First-principles data

Q: What does GGA-PBEsol give for TaNb2VO10 [Pm]?
A: The formation energy is -2.7 eV/atom.

Q: What does PET-OMAD-S (machine-learned potential) give for Al$_{4}$P$_{2}$AsSb [P$\bar{4}$2m, No. 111]?
A: The formation energy is -0.4 eV/atom.

Q: What does SevenNet-l3i5 (machine-learned potential) give for SnPbO$_{2}$Se [I4mm, No. 107] (remark: doubtful: it relaxed to a cell whose proportions differ from the given one's by over 8%)?
A: The formation energy is -0.9 eV/atom.

Q: What does PBE+D3(BJ) give for wurtzite GeC [P63mc] (started as wurtzite)?
A: The formation energy is 0.3 eV/atom.

Q: What does PET-OMAD-S (machine-learned potential) give for Mo3 Re1 S8 [P-6m2] (remark: doubtful: it includes the strain energy of another functional's geometry)?
A: The formation energy is -0.8 eV/atom.

Q: What does WC give for GaRbTe$_{2}$ [P6$_{3}$/mmc, No. 194]?
A: The formation energy is -0.5 eV/atom.

Q: What does GGA-PBEsol give for Al$_{2}$Ga$_{2}$AsSb$_{3}$ [R3m, No. 160]?
A: The formation energy is -0.1 eV/atom.

Q: What does PBE+U give for colquiriite-type FeCaLiF$_{6}$?
A: The formation energy is -3.3 eV/atom.